Formula & Symmetry & Case & Method & Remark & Result \\
\hline
TiV2NbSi8 & Pmm2 & +2% biaxial strain in the (001) plane, other dimensions held & r²SCAN & - & density of states within about 0.4 eV of the Fermi level 0.492 states/eV per atom; mean in-plane stress, positive in tension 7.694 GPa \\
ordered Sn$_{0.5}$Ge$_{0.5}$Te & R-3m, rhombohedral & - & SevenNet-l3i5 (machine-learned potential) & - & volume 30.0 Å³ per atom \\
Ga$_5$AlAs$_6$ & P3m1, trigonal & +1.2% biaxial strain in the (0001) plane & GGA-PBEsol & - & strain normal to the (0001) plane -0.548 % \\
Y$_2$ScGaN$_4$ & R-3m, rhombohedral & - & TPSS & doubtful: it includes the strain energy of another functional's geometry & energy of formation -1.36 eV per atom \\